DFT results

Task: estimate the BEEF-vdW result for the point defect V_Hf^0 (next to 6 C) in Hf3AlCN (P-3m1) (48-atom cell).
Answer: near-Fermi-level density of states (DOS, window half-width ≈ 0.4 eV) 0.374 states/eV per atom

Task: estimate the SevenNet-l3i5 (machine-learned potential) result for the point defect Si_In (next to 2 P and 2 Sb) in ordered InP0.75Sb0.25 (Pmm2) (1 in 16).
Answer: substitutional energy 0.46 eV

Q: What does DFT (r2SCAN) give for the point defect Au_Cu in SrCu2O3 (Cmmm) (1 in 12)?
A: The substitutional energy is 1.72 eV.

Q: What does hybrid DFT (HSE06) give for ScRhCuAl (F-43m) (remark: doubtful: it includes the strain energy of another functional's geometry)?
A: The formation energy from the elements is -0.80 eV per atom.

Q: What does hybrid DFT (HSE06) give for the point defect Tl_In in InGaAlP3 (P21) (1 in 8)?
A: The theoretical maximum bandgap in the neighbourhood of the Fermi energy is 2.065 eV and the theoretical ε(lowest unoccupied) − ε(highest occupied) is 2.065 eV.

Q: What does DFT (PBEsol) give for Cr substituting for Bi in Ba2BiTaO6 (C2/m) (1 in 4)?
A: The substitutional energy is -1.25 eV.

Task: estimate the DFT (PBEsol) result for the point defect V_Al^0 (4-fold site) in Hf2TiRh2NiAl3 (Amm2) (27-atom cell, from the pure elements).
Answer: defect formation enthalpy ΔHf 2.98 eV

Q: What does rVV10 give for the point defect Hf_Zr in ZrI2Cl (Ama2) (1 in 8)?
A: The near-Fermi-level density of states (DOS, window half-width ≈ 0.4 eV) is 0.571 states/eV per atom.

Task: estimate the hybrid DFT (HSE06) result for the point defect O_i^0 in ordered Sr0.5Ca0.5Ga2O4 (Imm2) (28-atom cell).
Answer: maximum displacement of a host atom from its unrelaxed position 0.918 Å

Q: What does DFT (PBEsol) give for K4AuCuP2 (C2/m)?
A: The Debye temperature derived from elastic moduli is 204.2 K.

Q: What does DFT (PBEsol) give for the point defect Si_Bi in cubic K3Bi (1 in 8) (remark: doubtful: the moment doesn't fit the electron count, so bands are partly filled on this k-mesh)?
A: The theoretical ε(lowest unoccupied) − ε(highest occupied) is 0.000 eV.

Task: estimate the DFT (r2SCAN) result for the point defect Sb_P in tetragonal H6PNO4 (1 in 4) (remark: doubtful).
Answer: substitutional energy 5.08 eV